formula	theory	remark	result
ruthenium atom replacing molybdenum next to a missing sulfur atom in a free-standing 2H-MoS2 monolayer	r2SCAN+rVV10	a lower bound, as the guest's own compounds aren't counted; not checked against measurements	zero-charge defect formation energy, molybdenum-rich growth conditions, bulk hcp Ru as reference phase 2.96 eV; zero-charge defect formation energy, sulfur-rich growth conditions, bulk hcp Ru as reference phase 1.57 eV
C-for-N substitution in a suspended h-BN monolayer	HSE06	not checked against measurements	formation energy when neutral (from graphite and N2 gas) 4.41 eV
interstitial Cr inside the layer in free-standing monolayer 2H-MoSe2	r2SCAN+rVV10	the same atoms are lower as another defect; not checked against measurements	E_f(q = 0), μ_Cr = μ(bcc Cr) 3.44 eV
V_W+H_ad defect complex in freestanding 2H-WSe2 (monolayer)	rev-vdW-DF2	a lower bound, as the guest's own compounds aren't counted; not checked against measurements	neutral defect formation energy (W-rich, H from H2 gas) 5.02 eV; neutral defect formation energy (Se-rich, H from H2 gas) 3.54 eV
V atom substituting for W in a free-standing 2H-WS2 monolayer at +4% biaxial strain	rev-vdW-DF2	a lower bound, as the guest's own compounds aren't counted; not checked against measurements	formation energy at q = 0 under tungsten-rich conditions with body-centered cubic vanadium as the V source -0.20 eV; formation energy at q = 0 under sulfur-rich conditions with body-centered cubic vanadium as the V source -2.55 eV
P on Se's site in free-standing monolayer GaSe	r2SCAN+rVV10	not checked against measurements	formation energy when neutral (from black P and solid Se) 1.76 eV
an adatom of Al on free-standing monolayer 1T-ZrSe2	HSE06	depends on the cell's size; not checked against measurements	E^f[D^0] with fcc Al as the Al reservoir 1.09 eV
Nb_W point defect in 1L Janus WSSe (2H), free-standing	HSE06	not checked against measurements	E_form (neutral) relative to body-centered cubic Nb and W -0.73 eV
Se_S point defect in 1L Janus MoSSe (2H), free-standing	r2SCAN+rVV10	not checked against measurements	E_form of the neutral defect relative to elemental solid Se and α-S 0.31 eV
Ti adatom on freestanding monolayer 1T-SnSe2	r2SCAN+rVV10	depends on the cell's size; the same atoms are lower as another defect; not checked against measurements	charge-neutral formation energy, hcp Ti reference -0.80 eV
an adatom of Y on free-standing monolayer 2H-MoTe2	HSE06	not checked against measurements	charge-neutral formation energy, hcp Y reference 2.35 eV
Sb on In's site beside a vacancy of Se in free-standing monolayer InSe	r2SCAN+rVV10	not checked against measurements	formation energy when neutral (from solid Sb, solid In and solid Se) 3.38 eV
Nb_Zr in free-standing monolayer 1T-ZrS2	rev-vdW-DF2	not checked against measurements	formation energy when neutral (from bcc Nb and hcp Zr) 2.22 eV
Pt_Pd in free-standing monolayer penta-PdS2	HSE06	a hybrid suits the metal reservoir poorly; a lower bound, as the guest's own compounds aren't counted; not checked against measurements	ΔEf, neutral charge state, S-rich, Pt supplied by fcc Pt -1.44 eV; ΔEf, neutral charge state, Pd-rich, Pt supplied by fcc Pt -0.15 eV
Pd on Pt's site beside a vacancy of Se in free-standing monolayer 1T-PtSe2	HSE06	a hybrid suits the metal reservoir poorly; a lower bound, as the guest's own compounds aren't counted; not checked against measurements	ΔEf, neutral charge state, Pt-rich, Pd supplied by fcc Pd 1.61 eV; ΔEf, neutral charge state, Se-rich, Pd supplied by fcc Pd 0.84 eV
S site substituted by CH in free-standing 2D 1T-SnS2	rev-vdW-DF2	not checked against measurements	formation energy when neutral (from graphite, H2 gas and α-S) 3.28 eV
an adatom of Cl on free-standing monolayer PdSe2 (pentagonal)	rev-vdW-DF2	not checked against measurements	E_form (neutral, from Cl2 gas) -0.20 eV
a vacancy of S in free-standing monolayer GeS (puckered)	r2SCAN+rVV10	not checked against measurements	q = 0 formation energy w.r.t. α-S 2.04 eV; E_f (q = 0, Ge-rich) 1.72 eV; E_f (q = 0, S-rich) 2.04 eV
Pt_S in free-standing monolayer 1T-PtS2	rev-vdW-DF2	depends on the cell's size; not checked against measurements	formation energy when neutral (from fcc Pt and α-S) 2.00 eV; E_f (q = 0, Pt-rich) 1.50 eV; E_f (q = 0, S-rich) 2.99 eV
Sn_Hf in free-standing monolayer 1T-HfSe2	HSE06	not checked against measurements	formation energy when neutral (from α-Sn and hcp Hf) 3.88 eV
interstitial N inside the layer in free-standing monolayer WSi2N4	r2SCAN+rVV10	the same atoms are lower as another defect; not checked against measurements	E_form (neutral, from N2 gas) 6.09 eV
Cd on Ga's site in free-standing monolayer GaS	HSE06	a lower bound, as the guest's own compounds aren't counted; not checked against measurements	zero-charge defect formation energy, gallium-rich growth conditions, bulk hcp Cd as reference phase 1.51 eV; zero-charge defect formation energy, sulfur-rich growth conditions, bulk hcp Cd as reference phase -0.04 eV
a vacancy of P in free-standing monolayer phosphorene	HSE06	not checked against measurements	formation energy when neutral (from black P) 1.81 eV; formation energy when neutral (with P from the monolayer itself) 1.82 eV